Within BLYP, the (11-20) surface of KTlCl2 (space group R3m) (10.8 Å film) (remark: doubtful: it includes the strain energy of another functional's geometry) is found to have a surface energy of 0.12 J/m2.